Simulation summary

| crystal | symmetry | functional | magnetic moment per atom [Bohr magnetons per atom] |
|---|---|---|---|
| tetragonal Pb5Bi2O4F8 | #139 | r²SCAN+rVV10 | 0.00 |